r²SCAN predicts that an O atom (bonded to 3 In; 1.56 Å from the defect) at an O vacancy holding two H (charge +2; as one H on metal and a hydroxyl; the missing O was bonded to 1 In, 1 Ga and 1 Zn; nearest metals Zn at 1.9 Å, Ga at 2.0 Å, In at 2.5 Å, Ga at 2.7 Å and Ga at 3.1 Å) in InGaZnO4 in the amorphous phase (remark: such values missed their lab check; a learned potential made the glass; the sign means little, as η is near 1) has a C_Q (e²qQ/h) of ¹⁷O of -1.53 MHz and an asymmetry parameter of the nuclear quadrupole interaction of 0.93.